Simulation summary

compound & symmetry & case & method & result \\
\hline
KScO2 & R-3m & temperature: 300 & Boltzmann equation in PET-MAD, on a structure that the potential relaxed and DFT didn't & mean LTC at 300 K (phonon Boltzmann equation, machine-learned force field) 9.29 W m-1 K-1; phonon thermal conductivity in the direction of highest conductivity at 300 K from Boltzmann transport calculations with an ML potential 10.34 W m-1 K-1; smallest principal value of the MLIP-based BTE lattice thermal conductivity tensor at 300 K 7.19 W m-1 K-1; max-to-min anisotropy ratio of the phonon thermal conductivity at 300 K from BTE calculations with a machine-learned force field 1.44; average isotopically pure lattice thermal conductivity at 300 K (BTE, machine-learning potential) 9.34 W m-1 K-1; avg. phonon linewidth/frequency (300 K, BTE, ML potential) 2.25 % \\
orthorhombic Cu$_{3}$SeS$_{2}$ & Cmc2$_{1}$, No. 36 & - & DFT-r2SCAN & transport spin polarization (negative if minority spins dominate) 0.00 %; smallest principal plasma frequency 4.36 eV; maximum directional plasma frequency ω$_{p}$,max 4.77 eV; ρλ product 10.9 10⁻¹⁶ Ω m²; best-axis resistivity scaling figure of merit ρ$_{0}$ × λ 9.9 10⁻¹⁶ Ω m²; resistivity times electron mean free path along the axis where the product is largest 11.6 10⁻¹⁶ Ω m² \\
trigonal Cu$_{2}$GaAlO$_{4}$ & P$\bar{3}$m1, No. 164 & - & DFT-HSE06 & calculated E$_{g}$^dir 3.90 eV \\
scandium osmium iodide Sc₄OsI₅ & C2/m, No. 12 & - & a learned potential, on a structure that the potential relaxed and DFT didn't & mean atomic volume of the structure optimised with a machine-learned potential and not with DFT 29.44 Å3/atom; MLIP formation energy (MLIP-relaxed structure, no DFT relaxation) -1.001 eV/atom; machine-learned force field energy above the hull of competing phases (MLFF-optimised geometry, not optimised by DFT) 111 meV per atom \\